Simulation summary

DD-r2SCANH predicts that InAl₃N₄ in R3m has a calculated minimum direct energy gap of 3.018 eV.
HSE06 hybrid DFT predicts that MnIn in Pm3̄m (remark: not the ground state) has a calculated band-gap energy of 0.00 eV.